First-principles data

According to GGA-PBEsol, AgBC4N4 in P-43m (remark: without LO-TO splitting) has a highest-frequency Γ mode without LO–TO splitting of 2269 cm-1.
According to MACE-MPA-0 (machine-learned potential), rhombohedral InZr$_2$N in R$\bar{3}$m (remark: without LO-TO splitting) has a highest-frequency Γ mode without LO–TO splitting of 425 cm-1.
According to PET-MAD-S 1.6 (machine-learned potential), orthorhombic GaInB$_2$Sb$_4$ in Amm2 (remark: without LO-TO splitting) has a highest-frequency Γ mode without LO–TO splitting of 524 cm-1.
At the PET-OMAD-S (machine-learned potential) level, rhombohedral ordered LaP$_{0.5}$As$_{0.5}$ in R$\bar{3}$m (remark: without LO-TO splitting) shows a highest-frequency Γ mode without LO–TO splitting of 215 cm-1.
At the HSE06 hybrid DFT level, Hf2Ti2O in P-3m1 (on the lattice of Hf2Zr2O) (remark: without LO-TO splitting) shows a highest-frequency Γ mode without LO–TO splitting of 362 cm-1.
At the GGA-PBEsol level, AgCuAl6 in P4/mmm (remark: without LO-TO splitting) shows a highest-frequency Γ mode without LO–TO splitting of 319 cm-1.
According to r2SCAN meta-GGA, orthorhombic Al$_3$In$_2$As$_3$P$_2$ in Imm2 (at 6 GPa) (remark: without LO-TO splitting) has a highest-frequency Γ mode without LO–TO splitting of 448 cm-1.
At the GGA-PBEsol level, tetragonal CuLiH in P4/mmm (remark: without LO-TO splitting) shows a highest-frequency Γ mode without LO–TO splitting of 625 cm-1.